PET-OMAD-S (machine-learned potential) run on Cd6SnO8 (Fm-3m) finished: longitudinal wave speed cL in a polycrystal = 4.991 km s⁻¹, speed of sound (shear waves, polycrystal) = 2.511 km s⁻¹, θD from the mean sound velocity = 350.8 K
PET-OMAD-S (machine-learned potential) run on Sc4As3Se (Pm-3m) finished: longitudinal wave speed cL in a polycrystal = 5.633 km s⁻¹, speed of sound (shear waves, polycrystal) = 3.250 km s⁻¹, θD from the mean sound velocity = 397.4 K
PET-MAD-S 1.6 (machine-learned potential) run on Sn₅GeSi₃C (#8) finished: longitudinal wave speed cL in a polycrystal = 4.696 km s⁻¹, speed of sound (shear waves, polycrystal) = 2.641 km s⁻¹, θD from the mean sound velocity = 299.8 K
PET-OMat-S (machine-learned potential) run on Pb₇SnS₈ (#225) finished: longitudinal wave speed cL in a polycrystal = 3.489 km s⁻¹, speed of sound (shear waves, polycrystal) = 1.935 km s⁻¹, θD from the mean sound velocity = 214.4 K
PET-MAD-S 1.6 (machine-learned potential) run on Cs2HfF6 (Fm-3m) finished: longitudinal wave speed cL in a polycrystal = 2.364 km s⁻¹, speed of sound (shear waves, polycrystal) = 1.193 km s⁻¹, θD from the mean sound velocity = 143.8 K
DFT-PBEsol run on Ti₃ZnAl₂ (#65) finished: longitudinal wave speed cL in a polycrystal = 6.498 km s⁻¹, speed of sound (shear waves, polycrystal) = 3.542 km s⁻¹, θD from the mean sound velocity = 472.5 K
DFT-PBEsol run on Mg₄Zn₄Se₃S₅ (#1) finished: longitudinal wave speed cL in a polycrystal = 5.070 km s⁻¹, speed of sound (shear waves, polycrystal) = 2.476 km s⁻¹, θD from the mean sound velocity = 295.2 K
DFT-HSE06 run on Ti2W2Co2CuPt (Fmmm) finished: longitudinal wave speed cL in a polycrystal = 5.292 km s⁻¹, speed of sound (shear waves, polycrystal) = 2.708 km s⁻¹, θD from the mean sound velocity = 378.6 K
GFN1-xTB (tight binding) run on ordered Sn₀.₂₅Si₀.₃₇₅Ge₀.₃₇₅ (#6) finished: longitudinal wave speed cL in a polycrystal = 5.011 km s⁻¹, speed of sound (shear waves, polycrystal) = 2.528 km s⁻¹, θD from the mean sound velocity = 288.3 K
DFT-PBEsol run on MoPd₃Se₈ (#148) finished: longitudinal wave speed cL in a polycrystal = 4.626 km s⁻¹, speed of sound (shear waves, polycrystal) = 2.287 km s⁻¹, θD from the mean sound velocity = 285.9 K
SevenNet-l3i5 (machine-learned potential) run on Ba2ScHfO6 (Fm-3m) finished: longitudinal wave speed cL in a polycrystal = 5.880 km s⁻¹, speed of sound (shear waves, polycrystal) = 3.216 km s⁻¹, θD from the mean sound velocity = 433.6 K
DFT-PBEsol run on KRbLaYTe4 (P2/m) finished: longitudinal wave speed cL in a polycrystal = 3.209 km s⁻¹, speed of sound (shear waves, polycrystal) = 1.828 km s⁻¹, θD from the mean sound velocity = 181.5 K